Calculated properties

Formula	Case	Theory	Remark	Isotropic ¹³⁹La hyperfine coupling a [MHz]	Axial ¹³⁹La hyperfine coupling b (A∥ = a + 2b) [MHz]
A-lanthanum(III) oxide	C substituting for La, charge +3, spin 1, about C1 symmetry, nucleus: La with 7 O at 2.32 to 2.70 Å, 2.7 Å from the atom with the most spin	HSE06	a lower, rearranged state exists; not fully relaxed; the isotropic part lacks core polarization	-3.67	13.5